At the DFT-PBEsol level, In2AlP2As (space group I-4m2) shows a lowest Γ-point phonon frequency excluding acoustic modes (imaginary reported as negative) of 55.35 1/cm, a directionally averaged lattice thermal conductivity κ_L at room temperature of 18.12 W/mK, a κ_lat ⊥ c at room temperature of 21.53 W/mK and a directionally averaged lattice thermal conductivity at room temperature without isotope scattering of 18.14 W/mK.